According to r2SCAN+rVV10, CsNdS<sub>4</sub> (P4/nbm) (remark: 4f levels left out) has an energy above hull of 10 meV/atom and a density of 4.22 g/cm³. According to r2SCAN shifted to the HSE06 gap, LiP<sub>7</sub> (I4<sub>1</sub>/acd) has a theoretical onset above band gap of 0.10 eV, an onset of direct absorption at 10 per μm of 2.61 eV, a direct absorption at 589 nm of 0.00 per μm and an efficiency of an ideal solar cell 0.5 μm thick by direct absorption of 12.5 %.